DFT results

When RaBe2P2 in I4/mmm is calculated with r2SCAN, the electron density-of-states effective mass is 0.84 m₀, the conduction-band effective DOS at 300 K is 1.9e+19 cm^-3, the energy separation to the next conduction band is 0.02 eV, the effective hole mass is 0.44 m₀, the hole DOS effective mass is 0.98 m₀ and the effective density of states for holes at T = 300 K is 2.5e+19 cm^-3.